Simulation summary

Zn<sub>4</sub>CBr<sub>4</sub> [I4/mmm, no. 139] by DFT-LDA (remark: doubtful: it includes the strain energy of another functional's geometry) → ΔH<sub>f</sub> -0.09 eV/atom
Lu2CoAl8 [P4/mmm] by r²SCAN (remark: doubtful: it includes the strain energy of another functional's geometry) → ΔH<sub>f</sub> -0.46 eV/atom
ZrTi<sub>2</sub>N<sub>3</sub> [C2/m, no. 12], C2/m order by LAK (remark: doubtful: it includes the strain energy of another functional's geometry) → ΔH<sub>f</sub> -1.77 eV/atom
CdB4Ga [Pmmm] by GGA-PBEsol → ΔH<sub>f</sub> 0.46 eV/atom
AlGaAs<sub>2</sub> [Pm, no. 6] by SevenNet-l3i5 (machine-learned potential) → ΔH<sub>f</sub> -0.42 eV/atom
Pb<sub>2</sub>InVO<sub>6</sub> [P4/mmm, no. 123] by DFT-LDA → ΔH<sub>f</sub> -1.79 eV/atom
NaLaAg<sub>10</sub> [P6/mmm, no. 191] by GGA-PBE (remark: doubtful: it includes the strain energy of another functional's geometry) → ΔH<sub>f</sub> -0.08 eV/atom
Ti<sub>3</sub>C<sub>2</sub>Si [P6<sub>3</sub>/mmc, no. 194] by AM05 (remark: doubtful: it includes the strain energy of another functional's geometry) → ΔH<sub>f</sub> -0.92 eV/atom
In4P2AsSb [R3m] by MACE-MPA-0+D3(BJ) (machine-learned potential) → ΔH<sub>f</sub> -0.11 eV/atom
YScAl<sub>2</sub>O<sub>6</sub> [P-3m1, no. 164] by MACE-MPA-0 (machine-learned potential) → ΔH<sub>f</sub> -3.38 eV/atom
TiMoS<sub>3</sub>Se [P3m1, no. 156] by DFT-LDA → ΔH<sub>f</sub> -1.25 eV/atom
Ni<sub>4</sub>Mg<sub>3</sub>Si<sub>3</sub> [Pm, no. 6] by DFT-LDA → ΔH<sub>f</sub> -0.35 eV/atom
IrCuAl [Fmmm, no. 69] by r²SCAN (remark: doubtful: it includes the strain energy of another functional's geometry) → ΔH<sub>f</sub> -0.10 eV/atom
LiCrMn<sub>3</sub>O<sub>8</sub> [R3m, no. 160] by PBE+U → ΔH<sub>f</sub> -2.03 eV/atom
Ba<sub>2</sub>BiTaO<sub>6</sub> [P4/mmm, no. 123] by GGA-PBE (remark: doubtful: it includes the strain energy of another functional's geometry) → ΔH<sub>f</sub> -2.40 eV/atom
YNi<sub>2</sub>Ga [Pnma, no. 62] by GGA-PBE → ΔH<sub>f</sub> -0.53 eV/atom
KScNb<sub>2</sub>O<sub>6</sub> [P4/mmm, no. 123] by GGA-PBE → ΔH<sub>f</sub> -2.46 eV/atom
WHf<sub>2</sub>MoS<sub>5</sub>Se<sub>3</sub> [Pm, no. 6] by r²SCAN (remark: doubtful: it includes the strain energy of another functional's geometry) → ΔH<sub>f</sub> -1.04 eV/atom
Fe2SeTe [P-3m1] by PET-OMat-S (machine-learned potential) → ΔH<sub>f</sub> 0.03 eV/atom
HfZr<sub>2</sub>TiO<sub>8</sub> [Amm2, no. 38] by r²SCAN → ΔH<sub>f</sub> -3.64 eV/atom
RhCu [P6<sub>3</sub>/mmc, no. 194] by PET-OMat-S (machine-learned potential) → ΔH<sub>f</sub> 0.08 eV/atom
NiMnSb [I-4m2, no. 119] by DFT-LDA (remark: not the ground state) → ΔH<sub>f</sub> -0.01 eV/atom
Ge<sub>3</sub>Hf<sub>3</sub>N<sub>8</sub> [P-6, no. 174] by r²SCAN (remark: doubtful: it includes the strain energy of another functional's geometry) → ΔH<sub>f</sub> -0.84 eV/atom
Au<sub>3</sub>Pd<sub>5</sub>Sn<sub>8</sub> [Pm, no. 6] by MACE-MPA-0 (machine-learned potential) → ΔH<sub>f</sub> -0.39 eV/atom
AlNbO4 [P-4m2] by WC (remark: doubtful: it includes the strain energy of another functional's geometry) → ΔH<sub>f</sub> -2.71 eV/atom
Pd<sub>2</sub>BiSb [P-6m2, no. 187] by GGA-PBEsol → ΔH<sub>f</sub> -0.38 eV/atom
3C-SiC [F-43m, no. 216] by GGA-PBEsol (remark: doubtful: it includes the strain energy of another functional's geometry) → ΔH<sub>f</sub> -0.27 eV/atom; vs experiment: formation enthalpy -65.3 kJ/mol (cubic, beta, 298.15 K)
Ag<sub>3</sub>NiO<sub>3</sub> [P4<sub>2</sub>/mnm, no. 136] by PBE+U → ΔH<sub>f</sub> -0.41 eV/atom
TaNiGeSi [Pm, no. 6] by optB88-vdW (remark: doubtful: it includes the strain energy of another functional's geometry) → ΔH<sub>f</sub> -0.18 eV/atom
CsKPtCl<sub>3</sub>Br<sub>3</sub> [R3m, no. 160] by PET-MAD-S 1.6 (machine-learned potential) → ΔH<sub>f</sub> -1.41 eV/atom
Li6NBr3 [Fm-3m] by PET-OMat-S (machine-learned potential) → ΔH<sub>f</sub> -1.14 eV/atom
LaSc<sub>2</sub>BiO<sub>6</sub> [R3, no. 146] by r²SCAN+D3(BJ)-ATM → ΔH<sub>f</sub> -3.22 eV/atom